r²SCAN+rVV10 run on CaHg3 (P63/mmc) finished: bulk modulus = 50 GPa